B1 Gd1 S3 in Pna21, no. 33 by DFT-PBE → cell volume per atom 19.8 Å³/atom
Au1 Cr1 Te4 in P2/m, no. 10 by DFT (r2SCAN) → cell volume per atom 28.7 Å³/atom